Simulation summary

[HISS] ZrICl in C2/m: computed widest gap in the density of states around E_F = 1.158 eV, computed HOMO-LUMO energy gap ΔE_HL = 1.158 eV
[DFT-r2SCAN] LaScRhSi2 in I-4m2: volume per atom = 19.6 Å3/atom